Calculated properties

compound, space group, experiment, theory, low-frequency dielectric constant
ferroelectric lithium metatantalate, "R3c, no. 161", "static permittivity 47 (LiNbO3 type, single crystal, at 1 kHz)", HSE, 37.9
WY6O12, "R-3, no. 148", -, r²SCAN, 22.6
lithium lanthanum double tungstate, "P-1, no. 2", -, r2SCANh, 13.6
NbLaNaKO5, "P4/nmm, no. 129", -, HSE, 14.2
monoclinic HfO2, P21/c, static permittivity 17 (monoclinic), HSE, 16.9
In2TiO5, Pnma, -, r²SCAN, 22.9
AgHoTe2, "P-42_1m, no. 113", -, HSEsol, 16.6
calcite-type FeBO3, R-3c, -, "r2SCAN+U, with HSE06's ε∞", 13.9
BaNi4O8, R-3m, -, "r2SCAN+U, with HSE06's ε∞", 10.6
lithium zinc orthosilicate, "Pmn2_1, no. 31", -, r2SCAN+U, 6.2
ZrGe7O16, "Immm, no. 71", -, HSE, 24.9
GaLa3O6, "Cmc2_1, no. 36", -, r²SCAN, 17.3